Computed values

When CdI2-type cobalt dioxide is calculated with r2SCAN+U+rVV10, the exfoliation energy is 22.5 meV/Å^2. We ran r2SCAN+rVV10 on triclinic PbSn3Nb4O12F4 (space group P-1, no. 2) and found that its exfoliation energy is 35.3 meV/Å^2 and its exfoliation energy without dispersion correction is 18.7 meV/Å^2.